At the DFT-PBEsol level, rhombohedral GaP (R-3m, no. 166) (ε_biax = +0.75% in the (0001) plane) shows a strain along the (0001) plane normal of -0.241 %.
According to rVV10, hexagonal GeSb4Te7 (P-3m1, no. 164) (ε_biax = +2% in the (0001) plane) has a strain along the (0001) plane normal of -2.111 %.
According to DFT-PBEsol, trigonal MnCoNi (P3m1, no. 156) (ε_biax = +3% in the (0001) plane) has a strain along the (0001) plane normal of -1.439 %.
At the DFT-PBEsol level, hexagonal MoP (ε_biax = +2.4% in the (0001) plane) shows a strain along the (0001) plane normal of -1.459 %.
At the DFT-PBEsol level, α-Ga2O3 (R-3c, no. 167) (ε_biax = -2% in the (0001) plane) shows a strain along the (0001) plane normal of 1.572 %.
According to DFT-PBEsol, corundum-type In2O3 (R-3c) (+1% biaxial strain in the (0001) plane) has a strain along the (0001) plane normal of -1.070 %.
According to DFT-PBE, Li2ZrTeO6 (R3) (-0.8% biaxial strain in the (0001) plane) has a strain along the (0001) plane normal of 0.576 %.
At the DFT-PBEsol level, rhombohedral ordered Cd0.2Zn0.8Se (R3m, no. 160) (ε_biax = -0.5% in the (0001) plane) shows a strain along the (0001) plane normal of 0.357 %.
At the PBE+D3(BJ) level, trigonal WSSe (P-3m1, no. 164) (ε_biax = +1% in the (0001) plane) shows a strain along the (0001) plane normal of -0.341 %.
At the PBE+D3(BJ) level, trigonal Nb3MoS7Se (P3m1, no. 156) (ε_biax = +1% in the (0001) plane) shows a strain along the (0001) plane normal of -0.354 %.
According to DFT-PBEsol, GaAlN2 (P3m1) (-3% biaxial strain in the (0001) plane) has a strain along the (0001) plane normal of 1.546 %.
At the DFT-PBE level, trigonal ordered Si0.5Ge0.25Sn0.25 (P3m1, no. 156) (ε_biax = +3% in the (0001) plane) shows a strain along the (0001) plane normal of -0.904 %.